Calculated properties

harmonic transition-state theory on r²SCAN+rVV10//rev-vdW-DF2 predicts that the reaction Mo(N(CH3)2)2* → Mo(CH3NCH2)(N(CH3)2)* + H* on Mo/N-terminated β-Mo2N(001) (remark: the same calculation in rev-vdW-DF2 missed its lab check on barriers; the barrier may be too low, as DFT didn't follow the whole path) has a log10 of the forward rate constant in s⁻¹ (200 °C) of 7.1, a log10 of the forward rate constant in s⁻¹ (300 °C) of 8.2, a log10 of the forward rate constant in s⁻¹ (400 °C) of 8.9 and a log10 of the backward rate constant in s⁻¹ (300 °C, per site at unit coverages) of 4.4.
B2GP-PLYP-D3(BJ)//ωB97X-D3(BJ) gives gaseous MnI(CO)5 (name: pentacarbonyliodomanganese) (remark: not checked against measurements; spin-contaminated) an adiabatic electron affinity of 1.54 eV.